First-principles data

Compound & Space group & Functional & Volume [Å³/atom] \\
\hline
Pt5Ni & Amm2 & PET-OMat-S (machine-learned potential) & 15.0 \\